First-principles data

Crystal	System	Theory	Remark	Infrared intensity (per cell, field normal to the surface) [km/mol]
α-cristobalite SiO2(101) with a single-silanol density of 4.9 nm⁻²	band of the bend of OH bonded to Hf and Si (one mode per cell) at the reacting site after the step O-HfBr3* + H → O-HfBr2* + HBr (earlier: HfBr4 binds at O-H and loses Br as HBr), 1.6 nm² supercell	DFT-PBEsol	not checked against measurements; the product may have lower forms	100
dimerized Si(100) slab (2×1 reconstruction, one terminal H per dimer atom)	band of the bend of SiH bonded to three Si (8 modes per cell) at the reacting site before the step Si-H* + Mo(NtBu)2(NMe2)2 → Si-Mo(NtBu)2(NMe2)* + HNMe2, 1.2 nm² supercell	r²SCAN+rVV10	not checked against measurements	0.9